| crystal | system | method | electron affinity [eV] |
|---|---|---|---|
| Sr2MnGe2O7 melilite (1 0 1) surface | terminated by O (out of GeO2), with Sr, O, GeO (out of GeO2) and O beneath, from the bulk band edges | r²SCAN+U | 2.4 |